Calculated properties

DFT (LDA) predicts that the (100) face of orthorhombic AsBCo2W2 in Pmn21 (6.8 Å thick layer) has an electronic DOS in a window of about ±0.2 eV centered on the Fermi energy of 0.938 states/eV per atom.